Simulation summary

formula  case  theory  remark  forward intrinsic coercive field (maximum-slope estimate from the switching path) [MV/cm]  theoretical intrinsic coercivity from the steepest slope of the polarization-reversal path, backward [MV/cm]
zinc- and zirconium-codoped wurtzite AlN, with 8.33% and 8.33% of cation sites occupied, respectively  (0001) layer under equibiaxial strain of -3%, one Al<sub>40</sub>Zn<sub>4</sub>Zr<sub>4</sub>N<sub>48</sub> special quasi-random cell, domain-wall-free polarity inversion through the h-BN-like layered structure  r2SCAN+rVV10  this method missed its lab check; real films switch at far lower fields  47.4  47.0
wurtzite AlN with Zn on 8.33% of the cation sites and Ti on 8.33% of the cation sites  (0001) film at -3% biaxial strain, one quasi-random Al40Zn4Ti4N48 cell, uniform polarization reversal through the layered hexagonal structure  DFT-LDA  the same calculation in r2SCAN+rVV10 missed its lab check; real films switch at far lower fields  45.0  44.5
wurtzite Zn0.67Mg0.33O with Si on 2.08% of the cation sites and compensating vacancies on 2.08% of the cation sites  stress-free, one quasi-random Zn30Mg16SiO48 cell, uniform polarization reversal through the layered hexagonal structure  r2SCAN meta-GGA  the same calculation in r2SCAN+rVV10 missed its lab check; real films switch at far lower fields  12.5  11.3
wurtzite Al<sub>0.75</sub>Sc<sub>0.25</sub>N in which Si replaces 4.17% of the cations and C replaces 4.17% of the anions  σ = 0, Al<sub>34</sub>Sc<sub>12</sub>Si<sub>2</sub>C<sub>2</sub>N<sub>46</sub> SQS (one configuration), homogeneous P reversal, wurtzite → h-BN-like → inverted wurtzite  DFT (PBEsol)  the same calculation in r2SCAN+rVV10 missed its lab check; real films switch at far lower fields  13.3  12.2
polar orthorhombic (Pca21) ZrO2 with Ga on 3.12% of the cation sites and V on 3.12% of the cation sites  stress-free, one quasi-random Zr30GaVO64 cell, uniform polarization reversal with oxygen crossing the cation planes, through Pbcm  DFT (PBEsol)  the same calculation in r2SCAN+rVV10 missed its lab check; real films switch at far lower fields  12.2  12.5
AlN (wurtzite), Y content 8.33% of cation sites  (0001) layer under equibiaxial strain of +3%, one Al<sub>44</sub>Y<sub>4</sub>N<sub>48</sub> special quasi-random cell, domain-wall-free polarity inversion through the h-BN-like layered structure  r2SCAN+rVV10  this method missed its lab check; real films switch at far lower fields  22.7  22.5
polar orthorhombic (Pca21) Hf0.5Zr0.5O2 with Ce on 12.5% of the cation sites  (111) film at -2% biaxial strain, one quasi-random Hf14Zr14Ce4O64 cell, uniform polarization reversal through the tetragonal structure  r2SCAN+rVV10  this method missed its lab check; real films switch at far lower fields  7.0  7.7
Al-doped ferroelectric orthorhombic ZrO<sub>2</sub> (Pca2_1) with 12.5% of the cations substituted, the dopants clustered on neighboring sites and charge-compensating vacancies on 3.12% of the O sites  stress-free Zr<sub>28</sub>Al<sub>4</sub>O<sub>62</sub> supercell, uniform polarization switching with interchange of the polar and nonpolar layers  r2SCAN+rVV10  this method missed its lab check; real films switch at far lower fields  5.6  6.7
lithium- and hafnium-codoped wurtzite AlN, with 12.5% and 25% of cation sites occupied, respectively  σ = 0, Al<sub>30</sub>Hf<sub>12</sub>Li<sub>6</sub>N<sub>48</sub> SQS (one configuration), homogeneous P reversal, wurtzite → h-BN-like → inverted wurtzite  r2SCAN meta-GGA  the same calculation in r2SCAN+rVV10 missed its lab check; real films switch at far lower fields  6.3  8.0
polar orthorhombic Pca21 phase of Hf<sub>0.5</sub>Zr<sub>0.5</sub>O<sub>2</sub> codoped with nitrogen on 3.12% and fluorine on 3.12% of the anion sites  fully relaxed, one Hf<sub>16</sub>Zr<sub>16</sub>O<sub>60</sub>N<sub>2</sub>F<sub>2</sub> SQS, uniform switching through the tetragonal P4_2/nmc structure  DFT (PBEsol)  the same calculation in r2SCAN+rVV10 missed its lab check; real films switch at far lower fields  14.7  15.0
polar orthorhombic (Pca21) Hf<sub>0.5</sub>Zr<sub>0.5</sub>O<sub>2</sub> with Ti on 12.5% of the cation sites  (111) film, 0% biaxial strain, Hf<sub>14</sub>Zr<sub>14</sub>Ti<sub>4</sub>O<sub>64</sub> SQS cell, homogeneous polarization switching via the tetragonal phase  DFT (PBEsol)  the same calculation in r2SCAN+rVV10 missed its lab check; the tetragonal structure is distorted; real films switch at far lower fields  8.7  12.5
gallium- and lutetium-codoped wurtzite AlN, with 12.5% and 12.5% of cation sites occupied, respectively  σ = 0, Al<sub>36</sub>Ga<sub>6</sub>Lu<sub>6</sub>N<sub>48</sub> SQS (one configuration), homogeneous P reversal, wurtzite → h-BN-like → inverted wurtzite  r2SCAN meta-GGA  the same calculation in r2SCAN+rVV10 missed its lab check; real films switch at far lower fields  29.5  30.0
HfO<sub>2</sub> (polar orthorhombic Pca2₁) doped with Gd on 6.25% of the cation sublattice and charge-balanced by vacancies on 1.56% of O sites  (001) film, -3% biaxial strain, Hf<sub>30</sub>Gd<sub>2</sub>O<sub>63</sub> SQS cell, homogeneous polarization switching via the tetragonal phase  DFT-LDA  the same calculation in r2SCAN+rVV10 missed its lab check; real films switch at far lower fields  13.6  9.9
polar orthorhombic Pca21 phase of HfO<sub>2</sub> codoped with nitrogen on 1.56% and fluorine on 1.56% of the anion sites  mechanically free, Hf<sub>32</sub>O<sub>62</sub>NF cell, homogeneous polarization reversal along the pathway through the tetragonal polymorph  r2SCAN meta-GGA  the same calculation in r2SCAN+rVV10 missed its lab check; real films switch at far lower fields  19.4  17.7
polar orthorhombic (Pca21) ZrO2 with Sc on 3.12% of the cation sites and V on 3.12% of the cation sites  stress-free, one quasi-random Zr30ScVO64 cell, uniform polarization reversal through the tetragonal structure  DFT (PBEsol)  the same calculation in r2SCAN+rVV10 missed its lab check; probably an upper bound; real films switch at far lower fields  9.1  8.7
HfO<sub>2</sub> (polar orthorhombic Pca2₁) doped with Y on 6.25% of the cation sublattice and charge-balanced by vacancies on 1.56% of O sites  (111) film, +3% biaxial strain, Hf<sub>30</sub>Y<sub>2</sub>O<sub>63</sub> SQS cell, homogeneous polarization switching via the tetragonal phase  r2SCAN meta-GGA  the same calculation in r2SCAN+rVV10 missed its lab check; the tetragonal structure is no minimum here, so the path may pass by others; real films switch at far lower fields  13.2  4.1
Hf<sub>0.75</sub>Zr<sub>0.25</sub>O<sub>2</sub> (polar orthorhombic Pca2₁) doped with Ca on 3.12% of the cation sublattice and charge-balanced by vacancies on 1.56% of O sites  zero stress, single Hf<sub>23</sub>Zr<sub>8</sub>CaO<sub>63</sub> SQS, homogeneous polarization switching via Pbcm, O ions crossing the cation planes  r2SCAN meta-GGA  the same calculation in r2SCAN+rVV10 missed its lab check; real films switch at far lower fields  18.3  18.4
Pca2₁ ZrO<sub>2</sub> with 12.5% Gd on cation sites and 6.25% F on anion sites  fully relaxed, one Zr<sub>28</sub>Gd<sub>4</sub>O<sub>60</sub>F<sub>4</sub> SQS, uniform switching through the tetragonal P4_2/nmc structure  r2SCAN meta-GGA  the same calculation in r2SCAN+rVV10 missed its lab check; the tetragonal structure is distorted; real films switch at far lower fields  13.3  7.6
ZnS (wurtzite), Ca content 25% of cation sites  σ = 0, Zn<sub>36</sub>Ca<sub>12</sub>S<sub>48</sub> SQS (one configuration), homogeneous P reversal, wurtzite → h-BN-like → inverted wurtzite  r2SCAN+rVV10  this method missed its lab check; real films switch at far lower fields  23.8  21.2
polar Pca2₁ phase of HfO<sub>2</sub> with 3.12 cat.% Ca and 6.25 cat.% Nb  mechanically free, single SQS configuration Hf<sub>29</sub>Nb<sub>2</sub>CaO<sub>64</sub>, uniform polarization flip, spacer layers turn polar and polar layers turn into spacers  r2SCAN meta-GGA  the same calculation in r2SCAN+rVV10 missed its lab check; another path to the same state is lower; real films switch at far lower fields  14.4  17.3
ZrO<sub>2</sub> (polar orthorhombic Pca2₁) doped with Ga on 6.25% of the cation sublattice and charge-balanced by vacancies on 1.56% of O sites  (001) film, -2% biaxial strain, Zr<sub>30</sub>Ga<sub>2</sub>O<sub>63</sub> SQS cell, homogeneous polarization switching via the tetragonal phase  r2SCAN meta-GGA  the same calculation in r2SCAN+rVV10 missed its lab check; real films switch at far lower fields  10.2  6.0
wurtzite ZnO with Cd on 25% of the cation sites  (0001) film at -2% biaxial strain, one quasi-random Zn36Cd12O48 cell, uniform polarization reversal through the layered hexagonal structure  r2SCAN+rVV10  this method missed its lab check; real films switch at far lower fields  61.0  61.0
magnesium- and silicon-codoped wurtzite Al<sub>0.67</sub>Sc<sub>0.33</sub>N, with 4.17% and 4.17% of cation sites occupied, respectively  σ = 0, Al<sub>28</sub>Sc<sub>16</sub>Si<sub>2</sub>Mg<sub>2</sub>N<sub>48</sub> SQS (one configuration), homogeneous P reversal, wurtzite → h-BN-like → inverted wurtzite  DFT-LDA  the same calculation in r2SCAN+rVV10 missed its lab check; real films switch at far lower fields  7.8  8.0
ZrO<sub>2</sub> (polar orthorhombic Pca2₁) doped with Er on 6.25% of the cation sublattice and charge-balanced by vacancies on 1.56% of O sites  ε = +2% (biaxial), (111) film, Zr<sub>30</sub>Er<sub>2</sub>O<sub>63</sub> SQS supercell, uniform P reversal, spacer and polar layers trading places  DFT (PBEsol)  the same calculation in r2SCAN+rVV10 missed its lab check; real films switch at far lower fields  4.9  3.0
polar orthorhombic (Pca21) HfO2 with Gd on 12.5% of the cation sites and compensating vacancies on 3.12% of the O sites  (111) film at -2% biaxial strain, one quasi-random Hf28Gd4O62 cell, uniform polarization reversal with oxygen crossing the cation planes, through Pbcm  r2SCAN meta-GGA  the same calculation in r2SCAN+rVV10 missed its lab check; real films switch at far lower fields  19.8  30.8
wurtzite Al<sub>0.67</sub>Sc<sub>0.33</sub>N in which Si replaces 4.17% of the cations and C replaces 4.17% of the anions  σ = 0, Al<sub>30</sub>Sc<sub>16</sub>Si<sub>2</sub>C<sub>2</sub>N<sub>46</sub> SQS (one configuration), homogeneous P reversal, wurtzite → h-BN-like → inverted wurtzite  r2SCAN meta-GGA  the same calculation in r2SCAN+rVV10 missed its lab check; real films switch at far lower fields  15.7  14.3
HfO<sub>2</sub> (polar orthorhombic Pca2₁) doped with Tb on 6.25% of the cation sublattice and charge-balanced by vacancies on 1.56% of O sites  fully relaxed, one Hf<sub>30</sub>Tb<sub>2</sub>O<sub>63</sub> SQS, uniform switching through the tetragonal P4_2/nmc structure  DFT-LDA  the same calculation in r2SCAN+rVV10 missed its lab check; the tetragonal structure is distorted; real films switch at far lower fields  15.4  11.7
polar orthorhombic Hf<sub>0.5</sub>Zr<sub>0.5</sub>O<sub>2</sub> (S.G. 29, Pca21), 3.12% O site vacancies, uncompensated  (001) film, -2% biaxial strain, Hf<sub>16</sub>Zr<sub>16</sub>O<sub>62</sub> SQS cell, homogeneous polarization switching via the tetragonal phase  DFT (PBEsol)  the same calculation in r2SCAN+rVV10 missed its lab check; real films switch at far lower fields  15.2  14.8
polar Pca2₁ phase of HfO<sub>2</sub> with 6.25 cat.% Y and 3.12 cat.% W  mechanically free, single SQS configuration Hf<sub>29</sub>Y<sub>2</sub>WO<sub>64</sub>, uniform polarization flip, spacer layers turn polar and polar layers turn into spacers  r2SCAN meta-GGA  the same calculation in r2SCAN+rVV10 missed its lab check; another path to the same state is lower; real films switch at far lower fields  16.3  14.5
Pca2₁ ZrO<sub>2</sub> with 3.12% V on cation sites and 1.56% N on anion sites  mechanically free, single SQS configuration Zr<sub>31</sub>VO<sub>63</sub>N, uniform polarization flip, spacer layers turn polar and polar layers turn into spacers  DFT (PBEsol)  the same calculation in r2SCAN+rVV10 missed its lab check; real films switch at far lower fields  9.6  8.3
Hf<sub>0.5</sub>Zr<sub>0.5</sub>O<sub>2</sub> (polar orthorhombic Pca2₁) doped with Lu on 6.25% of the cation sublattice and charge-balanced by vacancies on 1.56% of O sites  (111) film, -2% biaxial strain, Hf<sub>15</sub>Zr<sub>15</sub>Lu<sub>2</sub>O<sub>63</sub> SQS cell, homogeneous polarization switching via the tetragonal phase  DFT-LDA  the same calculation in r2SCAN+rVV10 missed its lab check; real films switch at far lower fields  8.2  8.0
polar orthorhombic (Pca21) HfO<sub>2</sub> with Sn on 6.25% of the cation sites  (111) film, -2% biaxial strain, Hf<sub>30</sub>Sn<sub>2</sub>O<sub>64</sub> SQS cell, homogeneous polarization switching via the tetragonal phase  DFT-LDA  the same calculation in r2SCAN+rVV10 missed its lab check; real films switch at far lower fields  15.9  14.4